Computed values

Calculations on ordered Mg0.5Cd0.5Se (P-4m2, #115) with r2SCAN with spin-orbit coupling yield a r2SCAN valence-band split-off energy of 0.360 eV, a r2SCAN spin splitting at the valence band maximum of 0.000 meV, a linear spin-splitting coefficient at the valence band maximum (r2SCAN) of 0.02 eV Å, a Rashba contribution to the spin texture at the valence band edge (r2SCAN) of 0.00 % and a CB-edge spin splitting Δ_c from r2SCAN of 0.000 meV.

With r2SCAN with spin-orbit coupling, we obtain for ordered Cd0.2Zn0.8Se (I-4m2, #119) a r2SCAN valence-band split-off energy of 0.364 eV, a r2SCAN spin splitting at the valence band maximum of 0.000 meV, a linear spin-splitting coefficient at the valence band maximum (r2SCAN) of 0.01 eV Å, a Rashba contribution to the spin texture at the valence band edge (r2SCAN) of 0.00 % and a CB-edge spin splitting Δ_c from r2SCAN of 0.000 meV.

Calculations on Be2SnGeAs4 (I-4) with r2SCAN with spin-orbit coupling yield a r2SCAN valence-band split-off energy of 0.322 eV, a r2SCAN spin splitting at the valence band maximum of 0.000 meV, a linear spin-splitting coefficient at the valence band maximum (r2SCAN) of 0.08 eV Å, a Rashba contribution to the spin texture at the valence band edge (r2SCAN) of 0.00 % and a CB-edge spin splitting Δ_c from r2SCAN of 0.000 meV.

With r2SCAN with spin-orbit coupling, we obtain for Ag2InAlSe4 (I-4, #82) a r2SCAN valence-band split-off energy of 0.199 eV, a r2SCAN spin splitting at the valence band maximum of 27 meV, a linear spin-splitting coefficient at the valence band maximum (r2SCAN) of 0.30 eV Å, a Rashba contribution to the spin texture at the valence band edge (r2SCAN) of 0.00 % and a proportion of spin along one axis at the top of the valence band (r2SCAN meta-GGA) of 50 %.

Calculations on Mg2CdSe3 (Cmc2_1, #36) with r2SCAN with spin-orbit coupling yield a r2SCAN valence-band split-off energy of 0.371 eV, a r2SCAN spin splitting at the valence band maximum of 0.000 meV, a linear spin-splitting coefficient at the valence band maximum (r2SCAN) of 0.07 eV Å, a Rashba contribution to the spin texture at the valence band edge (r2SCAN) of 79 % and a proportion of spin along one axis at the top of the valence band (r2SCAN meta-GGA) of 91 %.

Calculations on chalcopyrite BeSnAs2 with r2SCAN with spin-orbit coupling yield a r2SCAN valence-band split-off energy of 0.331 eV, a r2SCAN spin splitting at the valence band maximum of 0.000 meV, a linear spin-splitting coefficient at the valence band maximum (r2SCAN) of 0.10 eV Å, a Rashba contribution to the spin texture at the valence band edge (r2SCAN) of 0.00 % and a CB-edge spin splitting Δ_c from r2SCAN of 0.000 meV.

With r2SCAN with spin-orbit coupling, we obtain for HgCd2Se2S (Cmc2_1, #36) a r2SCAN valence-band split-off energy of 0.204 eV, a r2SCAN spin splitting at the valence band maximum of 0.000 meV, a linear spin-splitting coefficient at the valence band maximum (r2SCAN) of 0.08 eV Å, a Rashba contribution to the spin texture at the valence band edge (r2SCAN) of 89 % and a proportion of spin along one axis at the top of the valence band (r2SCAN meta-GGA) of 81 %.

With r2SCAN with spin-orbit coupling, we obtain for Cd3BeTe4 (P-43m, #215) a r2SCAN valence-band split-off energy of 0.835 eV, a r2SCAN spin splitting at the valence band maximum of 0.000 meV, a CB-edge spin splitting Δ_c from r2SCAN of 0.000 meV, a r²SCAN linear spin-splitting constant α_CBM of 0.00 eV Å and a r2SCAN Rashba fraction of the CBM spin texture of 0.00 %.

Calculations on chalcopyrite CuGaTe2 (I-42d) with r2SCAN with spin-orbit coupling yield a r2SCAN valence-band split-off energy of 0.571 eV, a r2SCAN spin splitting at the valence band maximum of 0.000 meV, a linear spin-splitting coefficient at the valence band maximum (r2SCAN) of 0.14 eV Å, a Rashba contribution to the spin texture at the valence band edge (r2SCAN) of 0.00 % and a proportion of spin along one axis at the top of the valence band (r2SCAN meta-GGA) of 50 %.

With r2SCAN with spin-orbit coupling, we obtain for HfOS (P2_13, #198) a r2SCAN valence-band split-off energy of 0.204 eV, a r2SCAN spin splitting at the valence band maximum of 0.000 meV, a CB-edge spin splitting Δ_c from r2SCAN of 74 meV and a ΔE_valley (VBM, r2SCAN) of 0.000 meV.

With r2SCAN with spin-orbit coupling, we obtain for Be2SnSiAs4 (I-4, #82) a r2SCAN valence-band split-off energy of 0.312 eV, a r2SCAN spin splitting at the valence band maximum of 0.000 meV, a linear spin-splitting coefficient at the valence band maximum (r2SCAN) of 0.06 eV Å, a Rashba contribution to the spin texture at the valence band edge (r2SCAN) of 0.00 % and a CB-edge spin splitting Δ_c from r2SCAN of 0.000 meV.

Calculations on Mg3HgTe4 (P-43m) with r2SCAN with spin-orbit coupling yield a r2SCAN valence-band split-off energy of 0.797 eV, a r2SCAN spin splitting at the valence band maximum of 0.000 meV, a CB-edge spin splitting Δ_c from r2SCAN of 0.000 meV, a r²SCAN linear spin-splitting constant α_CBM of 0.00 eV Å and a r2SCAN Rashba fraction of the CBM spin texture of 0.00 %.

With r2SCAN with spin-orbit coupling, we obtain for NaAsF6 (Fm-3m) a r2SCAN valence-band split-off energy of 0.034 eV, a r2SCAN spin splitting at the valence band maximum of 0.000 meV, a linear spin-splitting coefficient at the valence band maximum (r2SCAN) of 0.00 eV Å, a Rashba contribution to the spin texture at the valence band edge (r2SCAN) of 0.00 % and a CB-edge spin splitting Δ_c from r2SCAN of 0.000 meV.